First-principles data

Calculations on a surface Zr atom (bonded to 6 O, and to Br of the adsorbate; 1.5 Å below the adsorbate-free surface's top heavy atom; one of 2 alike) beside the adsorbed product of the step O-H* + ZrBr4 → O-ZrBr3* + HBr on hydroxylated monoclinic ZrO₂(1̄11) surface (4.5 bridging OH/nm²) (θ = 0.75 nm⁻²) with r²SCAN+rVV10 (remark: the product may have lower forms) yield a minimum bond distance r_min(Zr–O) of 2.03 Å, a maximum Zr–O bond length of 2.30 Å and a Zr–Br bond length to the adsorbate of 2.89 Å.